Simulation summary

## CaTi2O4 (Cmcm), Mn substituting for Ti, 1 in 12
r²SCAN results
a: 3.078 angstrom
b-axis length: 9.764 angstrom
unit cell dimension c: 10.05 angstrom
average distance from the impurity site to the 6 nearest atoms: 2.155 angstrom
relative change in mean atomic volume: 1.049 %

## PdCu8, (100) film, about 12 Å thick ({110} on the underlying cubic axes)
PBEsol results
a: 3.611 angstrom
b-axis length: 7.640 angstrom
average nearest-neighbor distance ⟨d$_{NN}$⟩: 2.481 angstrom
thickness excluding van der Waals radii: 10.02 angstrom

## Zr$_3$Ni$_4$Ge$_2$Si$_2$ (C2/m)
r²SCAN results
a: 7.509 angstrom
b-axis length: 12.83 angstrom
unit cell dimension c: 3.872 angstrom

## SrAu$_3$Sn$_2$ intermetallic (P$\bar{1}$)
r²SCAN results
a: 4.863 angstrom
b-axis length: 6.861 angstrom
unit cell dimension c: 8.905 angstrom

## Sr$_2$CdAsSb (Cmc2$_1$), Sn atom occupying a Sb lattice site, substitution level 1/6
r²SCAN results
a: 4.532 angstrom
b-axis length: 17.24 angstrom
unit cell dimension c: 8.107 angstrom
average distance from the impurity site to the 8 nearest atoms: 3.294 angstrom
relative change in mean atomic volume: 0.366 %

## weberite Na$_2$NiGaF$_7$, Zn atom occupying a Na lattice site (site 1 of 2), substitution level 1/8
r²SCAN results
remark: not the ground state
a: 7.118 angstrom
b-axis length: 10.35 angstrom
unit cell dimension c: 7.333 angstrom
relative change in mean atomic volume: 0.699 %

## Pt2Pd8Bi (C2/m)
r²SCAN results
a: 14.37 angstrom
b-axis length: 3.998 angstrom
unit cell dimension c: 6.204 angstrom
density ρ: 13.94 g/cm3
average nearest-neighbor distance ⟨d$_{NN}$⟩: 2.759 angstrom
angle β between the conventional lattice vectors a and c: 104.2 deg

## zirconium antimonide (Zr$_5$Sb$_4$) (P6$_3$/mcm), P atom occupying a Sb lattice site (8-fold site), substitution level 1/16
r²SCAN results
a: 8.751 angstrom
unit cell dimension c: 5.956 angstrom
average distance from the impurity site to the 8 nearest atoms: 2.762 angstrom
relative change in mean atomic volume: -1.461 %

## Ba$_3$Ge$_2$Si$_2$ (Immm), Ga atom occupying a Si lattice site, substitution level 1/10
r²SCAN results
a: 4.199 angstrom
b-axis length: 5.098 angstrom
unit cell dimension c: 19.33 angstrom
average distance from the impurity site to the 3 nearest atoms: 2.497 angstrom
relative change in mean atomic volume: 0.575 %

## hafnium copper arsenide (Hf$_2$CuAs$_4$) (P$\bar{4}$m2), Ni atom occupying a Cu lattice site, substitution level 1/4
r²SCAN results
a: 3.754 angstrom
unit cell dimension c: 8.947 angstrom
average distance from the impurity site to the 4 nearest atoms: 2.325 angstrom
relative change in mean atomic volume: -1.185 %

## Ca$_2$CrPO$_7$ (Cm)
r²SCAN results
a: 7.054 angstrom
b-axis length: 9.157 angstrom
unit cell dimension c: 4.787 angstrom

## B1 MgSe, P atom occupying a Mg lattice site, substitution level 1/16
r²SCAN results
a: 5.488 angstrom
average distance from the impurity site to the 6 nearest atoms: 2.774 angstrom
relative change in mean atomic volume: 1.360 %